At the scalar-relativistic LDA level, an isolated pair of neutral Cr and Y atoms (lowest electronic state found, classical scattering by the repulsive part of the potential, by centre-of-mass energy) (remark: not checked against measurements) shows a momentum-transfer cross section (at 100 eV) of 3.70 Å², a momentum-transfer cross section (at 300 eV) of 2.37 Å², a momentum-transfer cross section (at 1000 eV) of 1.31 Å² and a momentum-transfer cross section (at 3000 eV) of 0.660 Å².
At the scalar-relativistic CCSD(T) level, the N + Zr system (two neutral atoms in free space) (lowest electronic state found, classical scattering, repulsive part of the potential, vs. center-of-mass energy) (remark: not checked against measurements; less sure, as one determinant describes the pair poorly) shows a momentum-transfer cross section (at 100 eV) of 2.50 Å², a momentum-transfer cross section (at 300 eV) of 1.53 Å² and a momentum-transfer cross section (at 1000 eV) of 0.731 Å².
According to scalar-relativistic LDA, an isolated pair of neutral Li and Ba atoms (lowest electronic state found, classical scattering by the repulsive part of the potential, by centre-of-mass energy) (remark: not checked against measurements) has a momentum-transfer cross section (at 100 eV) of 2.49 Å², a momentum-transfer cross section (at 300 eV) of 1.26 Å², a momentum-transfer cross section (at 1000 eV) of 0.528 Å² and a momentum-transfer cross section (at 3000 eV) of 0.209 Å².
According to scalar-relativistic CCSD(T), the N + Au system (two neutral atoms in free space) (lowest electronic state found, classical scattering, repulsive part of the potential, vs. center-of-mass energy) (remark: not checked against measurements) has a momentum-transfer cross section (at 100 eV) of 2.84 Å², a momentum-transfer cross section (at 300 eV) of 1.74 Å², a momentum-transfer cross section (at 1000 eV) of 0.911 Å² and a momentum-transfer cross section (at 3000 eV) of 0.434 Å².
According to scalar-relativistic MP2, the Te + La system (two neutral atoms in free space) (lowest electronic state found, classical scattering, repulsive part of the potential, vs. center-of-mass energy) (remark: not checked against measurements; less sure, as one determinant describes the pair poorly) has a momentum-transfer cross section (at 100 eV) of 6.47 Å², a momentum-transfer cross section (at 300 eV) of 3.98 Å², a momentum-transfer cross section (at 1000 eV) of 2.17 Å² and a momentum-transfer cross section (at 3000 eV) of 1.15 Å².
At the scalar-relativistic Hartree-Fock level, the Br + Ru system (two neutral atoms in free space) (lowest electronic state found, classical scattering, repulsive part of the potential, vs. center-of-mass energy) (remark: not checked against measurements) shows a momentum-transfer cross section (at 100 eV) of 4.66 Å², a momentum-transfer cross section (at 300 eV) of 2.98 Å², a momentum-transfer cross section (at 1000 eV) of 1.61 Å² and a momentum-transfer cross section (at 3000 eV) of 0.844 Å².
According to scalar-relativistic PBE0, the Mg + Mo system (two neutral atoms in free space) (lowest electronic state found, classical scattering, repulsive part of the potential, vs. center-of-mass energy) (remark: not checked against measurements) has a momentum-transfer cross section (at 100 eV) of 3.68 Å², a momentum-transfer cross section (at 300 eV) of 2.07 Å², a momentum-transfer cross section (at 1000 eV) of 1.00 Å² and a momentum-transfer cross section (at 3000 eV) of 0.474 Å².
At the scalar-relativistic Hartree-Fock level, the Ge + Pb system (two neutral atoms in free space) (lowest electronic state found, classical scattering, repulsive part of the potential, vs. center-of-mass energy) (remark: not checked against measurements) shows a momentum-transfer cross section (at 100 eV) of 4.94 Å², a momentum-transfer cross section (at 300 eV) of 3.22 Å², a momentum-transfer cross section (at 1000 eV) of 1.84 Å² and a momentum-transfer cross section (at 3000 eV) of 1.01 Å².